Calculated properties

Compound & System & Theory & Remark & Result \\
\hline
wurtzite GaN with 8.33% Ca and 8.33% Ge on the cation sublattice & zero stress, one Ga$_{40}$Ca$_{4}$Ge$_{4}$N$_{48}$ special quasirandom structure (SQS) & DFT-HSE06 & this method missed its lab check & calculated E$_{gap}$ (counting any defect levels) 2.67 eV \\
polar orthorhombic (Pca21) Hf0.5Zr0.5O2 with Y on 6.25% of the cation sites, Ga on 6.25% of the cation sites and compensating vacancies on 3.12% of the O sites & stress-free, one quasi-random Hf14Zr14Y2Ga2O62 cell, uniform polarization reversal with the polar and spacer layers swapping roles & HSE06 on r2SCAN+rVV10 geometries & - & calculated E$_{gap}$ (at the transition state) 5.28 eV \\
bilayer H-MoTe$_{2}$ with 3R-type AbA BcB stacking & +1% equibiaxial strain, bottom-up stacking notation, uppercase anions & HSE06 on r2SCAN+rVV10 geometries & not checked against measurements & calculated E$_{gap}$ 1.30 eV \\
Hf$_{0.5}$Zr$_{0.5}$O$_{2}$, tetragonal, S.G. P42/nmc, 9.38% of cation sites occupied by Ti & zero stress, one Zr$_{15}$Hf$_{14}$Ti$_{3}$O$_{64}$ special quasirandom structure (SQS) & HSE06 on r2SCAN+rVV10 geometries & not checked against measurements & calculated E$_{gap}$ (counting any defect levels) 5.07 eV \\
Sc-doped polar orthorhombic HfO$_{2}$ (Pca2₁) with Sc on 18.8% of cation sites and charge-compensating vacancies on 4.69% of O sites & zero external stress, one special quasi-random Hf$_{26}$Sc$_{6}$O$_{61}$ cell, domain-wall-free switching with interchange of the spacer and polar layers & HSE06 on r2SCAN+rVV10 geometries & the polar phase is strongly distorted; a more distorted form of the stress-free polar phase is lower & calculated E$_{gap}$ (at the transition state) 5.55 eV \\
wurtzite Al0.75Sc0.25N with Y on 8.33% of the cation sites & (0001) film at -2% biaxial strain, one quasi-random Al32Sc12Y4N48 cell, uniform polarization reversal through the layered hexagonal structure & HSE06 on r2SCAN+rVV10 geometries & - & calculated E$_{gap}$ (at the transition state) 2.67 eV \\
polar orthorhombic (Pca21) HfO2 with Ti on 6.25% of the cation sites & (001) film at +2% biaxial strain, one quasi-random Hf30Ti2O64 cell & DFT-r2SCAN & not checked against measurements & calculated E$_{gap}$ (counting any defect levels) 3.47 eV \\
Pca21-phase ZrO$_{2}$ doped with 6.25% Gd and 3.12% Ge (cation-site basis) and containing 1.56% compensating O vacancies (O-site basis) & fully relaxed, one Zr$_{29}$Gd$_{2}$GeO$_{63}$ SQS, lowest unconstrained polarization switching pathway found for 32 f.u. & HSE06 on r2SCAN+rVV10 geometries & 4f levels left out & calculated E$_{gap}$ (at the transition state) 5.17 eV \\
orthorhombic antipolar ZrO$_{2}$ (space group No. 61, Pbca) containing yttrium on 12.5% and niobium on 12.5% of its cation sites & zero stress, one Zr$_{24}$Y$_{4}$Nb$_{4}$O$_{64}$ special quasirandom structure (SQS) & DFT-r2SCAN & not checked against measurements & calculated E$_{gap}$ (counting any defect levels) 3.40 eV \\
La-doped polar orthorhombic HfO$_{2}$ (Pca2₁) with La on 12.5% of cation sites and charge-compensating vacancies on 3.12% of O sites & zero stress, one Hf$_{28}$La$_{4}$O$_{62}$ special quasirandom structure (SQS) & DFT (LDA) & not checked against measurements & calculated E$_{gap}$ (counting any defect levels) 3.92 eV \\
polar orthorhombic HfO$_{2}$ (space group Pca2_1) with 6.25% of the cations replaced by Al and 6.25% by Nb & zero stress, one Hf$_{28}$Al$_{2}$Nb$_{2}$O$_{64}$ special quasirandom structure (SQS) & DFT-PBEsol & not checked against measurements & calculated E$_{gap}$ (counting any defect levels) 3.17 eV \\
wurtzite AlN with Mg on 25% of the cation sites and Ta on 12.5% of the cation sites & (0001) film at -2% biaxial strain, one quasi-random Al30Mg12Ta6N48 cell, uniform polarization reversal through the layered hexagonal structure & HSE06 on r2SCAN+rVV10 geometries & - & calculated E$_{gap}$ (at the transition state) 1.62 eV \\